Calculated properties

Task: estimate the AM05 result for tetragonal YGaN2 (space group P-4m2, no. 115).
Answer: bulk modulus B 131 GPa

Q: What does r²SCAN give for tetragonal Cs2RhClBr5 (space group I4mm, no. 107)?
A: The bulk modulus B is 12 GPa.

Q: What does GGA-PBEsol give for orthorhombic Ti2N (space group Cmcm, no. 63)?
A: The bulk modulus B is 176 GPa.

Q: What does PET-OMat-S (machine-learned potential) give for tetragonal KSrSb (space group P4/nmm, no. 129)?
A: The bulk modulus B is 15 GPa.

Task: estimate the GGA-PBEsol result for monoclinic Al4N3P (space group Cm, no. 8).
Answer: bulk modulus B 153 GPa

Task: estimate the MACE-MPA-0+D3(BJ) (machine-learned potential) result for tetragonal LaBiO2Te (space group I4mm, no. 107).
Answer: bulk modulus B 78 GPa

Task: estimate the GGA-PBEsol result for tetragonal Pd4CuGaAs (space group P4/mmm, no. 123).
Answer: bulk modulus B 170 GPa

Task: estimate the PET-OMat-S (machine-learned potential) result for tetragonal Ti3MoNi2 (space group P4/mmm, no. 123).
Answer: bulk modulus B 155 GPa

Task: estimate the N12 result for cubic RuPtCuAl (space group F-43m, no. 216).
Answer: bulk modulus B 208 GPa

Task: estimate the GGA-PBEsol result for cubic TaNb3Co4Si4 (space group P-43m, no. 215).
Answer: bulk modulus B 211 GPa

Q: What does GGA-PBEsol give for Ta5Pt3 (space group Cmmm)?
A: The bulk modulus B is 250 GPa.

Task: estimate the PET-OMat-S (machine-learned potential) result for tetragonal HfPt2Ag (space group I4/mmm, no. 139).
Answer: bulk modulus B 188 GPa

Q: What does SevenNet-l3i5 (machine-learned potential) give for monoclinic V2Al3 (space group C2/m, no. 12) (remark: doubtful: it relaxed to a cell whose proportions differ from the given one's by over 8%)?
A: The bulk modulus B is 123 GPa.

Q: What does rVV10 give for trigonal Zr2SSe2Te (space group P3m1, no. 156)?
A: The bulk modulus B is 34 GPa.

Task: estimate the r²SCAN result for hexagonal TaZrB4 (space group P6/mmm, no. 191).
Answer: bulk modulus B 278 GPa

Q: What does GGA-PBEsol give for Cu2SiTe3 (space group Cmc21)?
A: The bulk modulus B is 61 GPa.